In2SiGeO7 [Imma, No. 74] by r²SCAN+D3(BJ)-ATM => energy of formation -2.16 eV/atom
Sc2SnTe4 [Cmmm, No. 65] by r²SCAN-L => energy of formation -0.93 eV/atom
TiTaPdAl3 [Amm2, No. 38] by r²SCAN+D3(BJ)-ATM => energy of formation -0.50 eV/atom
Ag2SiSe3 [C2/c] by r2SCAN => energy of formation -0.21 eV/atom
Hf2SiN4 [P-3m1, No. 164] by PBEsol => energy of formation -0.99 eV/atom
LuInGa2N4 [P3m1, No. 156] by HSE06 (remark: doubtful: it includes the strain energy of another functional's geometry) => energy of formation -0.55 eV/atom
ordered Bi2Te1.5S1.5 [Pmn21, No. 31] by PET-OMAD-S+D3(BJ) (machine-learned potential) (remark: doubtful: it relaxed to a cell whose proportions differ from the given one's by over 8%) => energy of formation -0.30 eV/atom
ordered W0.5Mo0.5GeSi [Amm2, No. 38] by PET-OMat-S (machine-learned potential) => energy of formation -0.19 eV/atom